When Zn on Ge's site in rutile GeO2 in P42/mnm (charge 0, spin 1, about Cs symmetry, nucleus: Ge with 6 O at 1.82 to 1.95 Å, 1.95 Å from the atom with the most spin) is calculated with DD-PBE0 on HSE06 geometries, the ⁷³Ge NQCC (eQV_zz/h) is 22.0 MHz and the ∫(ρ↑ − ρ↓) dV over the atom's Voronoi cell is -0.009 electrons.